Computed values

Al2In2BiAsSb2 (space group Fmm2) by MACE-MPA-0 (machine-learned potential) -> E_form -0.12 eV/atom
hafnium rhodium zinc silicide (HfRh4Zn2Si) (space group P4/mmm) by DFT-HSE06 (remark: without LO-TO splitting) -> top zone-centre optical mode 295 cm-1
B5N2P2As (space group I-4m2), -2% uniaxial strain along [001] by DFT-PBEsol (remark: doubtful: the gap is so narrow that the bands may be crossed or inverted) -> calculated band gap 0.03 eV
NaPSe3 (space group C2/m) by HISS+SOC -> calculated minimum vertical band gap 2.783 eV